compound; case; functional; remark; ¹⁷O NMR quadrupolar coupling parameter C_Q [MHz]
amorphous In-Ga-O with In:Ga = 3:1; "O atom (bonded to 3 In; 3.73 Å from the defect) at an O vacancy (charge +2; the missing O was bonded to 3 In and 1 Ga; nearest metals In at 2.2 Å, Ga at 2.2 Å, In at 2.3 Å, In at 2.5 Å and In at 3.3 Å)"; LAK on r2SCAN geometries; "such values missed their lab check; a learned potential made the glass; the structure isn't a minimum in HSE06"; 3.56